Q: What does r²SCAN give for mode I cleavage on (110) in cubic hafnium(IV) carbide (Fm-3m) (interlayer spacing 1.64 Å at the cut, mixed Hf/C termination on both faces)?
A: The rigid decohesion energy at an opening of 0.15 Å is 0.207 J/m^2, the rigid decohesion energy at an opening of 0.3 Å is 0.717 J/m^2, the rigid decohesion energy at an opening of 0.45 Å is 1.395 J/m^2, the rigid decohesion energy at an opening of 0.6 Å is 2.142 J/m^2, the rigid decohesion energy at an opening of 0.8 Å is 3.141 J/m^2 and the rigid decohesion energy at an opening of 1.05 Å is 4.286 J/m^2.

Task: estimate the HISS result for V_Ga near the Al2O3/In0.5Ga0.5As(110) interface (In0.5Ga0.5As side of interface 1 (upper (110) face, against Al2O3), 1.0 Å deep, coordinated by 3 As + 1 O) (remark: one site in one model; a metastable level in HSE06; includes a wider rearrangement of the stack; not converged with the cell's size; the same calculation in HSE06 missed its lab check).
Answer: (0/-1) charge transition level above the VBM of In0.5Ga0.5As 0.11 eV

Q: What does B3LYP-D4/C-PCM give for the cleavage of the Si–Cl bond in the Si(SiH3)3–Cl cluster model of halogen-etched silicon by OH⁻ in aqueous solution (1 additional explicit water molecule(s), etchant 1 mol/L, direct mechanism without adduct) (remark: this method missed its lab check; rough, as its top isn't a saddle; with so few waters the barrier may be far off)?
A: The Gibbs energy change at 25 °C on going from the structure at the foot of the ωB97M-V barrier to the one at its top is 32.8 kJ mol⁻¹.

Q: What does LDA on r2SCAN+rVV10 geometries give for a short-circuited IrO2(100)/Hf0.5Zr0.5O2(001)/IrO2(100) capacitor with a polar Pca2_1 film and O-terminated electrodes (8 cation planes thick, ordered alloy, rutile IrO2 strained to fit the film, abrupt single-domain model, polarization counted from cubic fluorite, with 1/2 O added and 1/2 H added for each outermost cation at its top interface, polarized toward the top interface) (remark: not checked against measurements; sensitive to spin)?
A: The out-of-plane E-field in the film (negative if depolarizing) is 0.7 MV/cm.

Task: estimate the r²SCAN result for an O atom (bonded to 3 Ga; 3.45 Å from the defect) at interstitial H (charge -1; as H on metal; nearest metals Ga at 1.5 Å, Ga at 2.7 Å, Ga at 2.8 Å, Ga at 2.9 Å and Ga at 3.1 Å) in amorphous In-Ga oxide (In:Ga = 1:5) (remark: such values missed their lab check; a learned potential made the glass; usually not the lowest form at this charge).
Answer: NQCC C_Q for ¹⁷O 4.92 MHz and EFG asymmetry parameter η 0.18

Q: What does r2SCAN on HSE06 geometries give for C on O's site next to Cl on O's site in α-Al2O3 (R-3c) (charge 0, spin 1/2, about C1 symmetry, nucleus: Al with 5 O at 1.84 to 2.22 Å and 1 C at 1.97 Å, 1.97 Å from the atom with the most spin)?
A: The e²qQ/h of ²⁷Al is -12.0 MHz and the net spin within the atom's Voronoi cell is 0.017 electrons.

Q: What does rev-vdW-DF2 give for a 4-atom Fe cluster on bare AlN(10-10) (unreacted with the surface) (remark: the same calculation in r2SCAN+rVV10 missed its lab check; the flat form isn't level)?
A: The energy difference between heaped or upright and flat-lying structures (former minus latter) is 0.13 eV.

Task: estimate the r²SCAN result for an In atom (neighbours O at 2.12, 2.15, 2.16, 2.17, 2.32 and 2.43 Å; nearest metal Ga at 3.02 Å; 4.3 Å from the defect) at an O vacancy holding one H (charge 0; as H on metal; the missing O was bonded to 3 In and 1 Zn; nearest metals In at 2.0 Å, In at 2.1 Å, In at 2.4 Å, Zn at 2.5 Å and Zn at 3.5 Å) in In-Ga-Zn oxide (amorphous, 2:1:1 metal atomic ratio) (remark: not checked against measurements; a learned potential made the glass; it may ionize in a larger cell; this method's Ga and In couplings were 30 to 70% too small in two measured radicals; the isotropic part lacks core polarization; this form is never the stable one in HSE06).
Answer: ¹¹⁵In Fermi contact hyperfine coupling 158 MHz, smallest-magnitude principal value of the ¹¹⁵In hyperfine tensor 156 MHz, ¹¹⁵In hyperfine coupling tensor principal component (intermediate in magnitude) 158 MHz and ¹¹⁵In HFCC (largest-magnitude principal component) 161 MHz